Simulation summary

When monoclinic (P21/c) ZrO2 with Al on 3.12% of the cation sites, Y on 3.12% of the cation sites and compensating vacancies on 1.56% of the O sites (stress-free, one quasi-random Zr30AlYO63 cell) is calculated with r2SCAN+rVV10, the density is 5.731 g/cm³ and the effective polar phonon frequency is 345 cm-1.